First-principles data

Crystal; Symmetry; Theory; Result; experimental value
Bi2Ru2O7 pyrochlore; -; r2SCAN meta-GGA; "calculated density 8.82 g/cm³; ΔE vs. competing phases 8 meV/atom; E_coh 4.59 eV per atom; DOS at E_F 0.24 per eV per atom"; -
Cs3Sc(BO3)2; P21; r2SCAN meta-GGA; "calculated density 3.86 g/cm³; ΔE vs. competing phases -14 meV/atom; E_coh 5.59 eV per atom"; -
ZnCN2; R-3m, No. 166; r²SCAN+rVV10; "calculated density 4.18 g/cm³; ΔE vs. competing phases 29 meV/atom; E_coh 4.88 eV per atom"; -
Rh2O3(II)-type In2O3; -; r2SCAN meta-GGA; "calculated density 7.47 g/cm³; ΔE vs. competing phases 39 meV/atom; E_coh 4.48 eV per atom"; "In2O3 (D5_3, Ia-3): density = 7.179 g/cm³; In2O3 (cubic, Ia-3): cohesive energy = 2152 kJ/mol (atomization energy at 0 K)"
LuN; Fm-3m; r2SCAN meta-GGA; "calculated density 11.81 g/cm³; ΔE vs. competing phases -730 meV/atom; E_coh 6.63 eV per atom"; density = 11.6 g/cm³
Ag3Sn2Ge3P6; I-43m, No. 217; r²SCAN+rVV10; "calculated density 5.55 g/cm³; ΔE vs. competing phases -18 meV/atom; E_coh 3.64 eV per atom"; -
Ge5S6; C2/m, No. 12; r²SCAN+D4; "calculated density 3.30 g/cm³; ΔE vs. competing phases 32 meV/atom"; -
inverse perovskite Lu3InN; -; r2SCAN meta-GGA; "calculated density 10.75 g/cm³; ΔE vs. competing phases -67 meV/atom; E_coh 5.18 eV per atom; DOS at E_F 0.37 per eV per atom"; -
Hf3ZrO8; P1, No. 1; r2SCAN meta-GGA; "calculated density 9.00 g/cm³; ΔE vs. competing phases 0 meV/atom; E_coh 7.75 eV per atom"; -
KSi2P3; C2/c, No. 15; r2SCAN meta-GGA; "calculated density 2.31 g/cm³; ΔE vs. competing phases -81 meV/atom; E_coh 3.84 eV per atom"; -
Hf2CO2; P-3m1; r2SCAN meta-GGA; "calculated density 11.42 g/cm³; ΔE vs. competing phases 166 meV/atom; E_coh 7.75 eV per atom"; -
RbWSbO6; P4122; r2SCAN meta-GGA; "calculated density 5.98 g/cm³; ΔE vs. competing phases 7 meV/atom; E_coh 5.22 eV per atom"; -
K6Na2LiSb3Se6S6; Fmm2, No. 42; r²SCAN+rVV10; "calculated density 3.36 g/cm³; E_coh 3.19 eV per atom"; -
Ti4V4Fe14NiBeSi8; F-43m, No. 216; r2SCAN meta-GGA; "calculated density 6.74 g/cm³; ΔE vs. competing phases 70 meV/atom; E_coh 5.04 eV per atom; DOS at E_F 0.36 per eV per atom"; -
CdIn2Sn; P4/mmm; r²SCAN+rVV10; "calculated density 7.63 g/cm³; ΔE vs. competing phases 70 meV/atom; E_coh 2.45 eV per atom; DOS at E_F 0.42 per eV per atom"; -
TlAuS; Cmce, No. 64; r2SCAN meta-GGA; "calculated density 9.22 g/cm³; ΔE vs. competing phases 41 meV/atom; E_coh 3.12 eV per atom"; -
InSb2SeS3Cl; P2/m, No. 10; r²SCAN+rVV10; "calculated density 5.06 g/cm³; E_coh 3.25 eV per atom"; -
PbGe3Te4; R3m, No. 160; r²SCAN+rVV10; "calculated density 6.44 g/cm³; ΔE vs. competing phases 61 meV/atom; E_coh 3.26 eV per atom"; -
Ta4GeTe; P4/nmm, No. 129; r²SCAN+rVV10; "calculated density 13.00 g/cm³; ΔE vs. competing phases 289 meV/atom; E_coh 6.65 eV per atom; DOS at E_F 0.59 per eV per atom"; -
Co2FeSi; Fm-3m, No. 225; r2SCAN meta-GGA; "calculated density 7.63 g/cm³; ΔE vs. competing phases -43 meV/atom; E_coh 5.11 eV per atom; DOS at E_F 0.17 per eV per atom"; -
CaSO4; I-42m, No. 121; r²SCAN+rVV10; "calculated density 3.06 g/cm³; ΔE vs. competing phases 19 meV/atom; E_coh 5.21 eV per atom"; CaSO4 (Cmcm): density = 3 g/cm³ (298 K), cohesive energy = 2887.8 kJ/mol, or 4.9883 eV per atom (298 K, standard enthalpy of atomisation)
SrIn2P2; P63/mmc, No. 194; r2SCAN meta-GGA; "calculated density 4.77 g/cm³; ΔE vs. competing phases -72 meV/atom; E_coh 3.46 eV per atom"; -
BaZnSi; P4/nmm, No. 129; rev-vdW-DF2; "calculated density 5.08 g/cm³; ΔE vs. competing phases 37 meV/atom; DOS at E_F 0.13 per eV per atom"; -
Y2IrAlH12; R3m, No. 160; r²SCANh; "calculated density 4.32 g/cm³; ΔE vs. competing phases 44 meV/atom"; -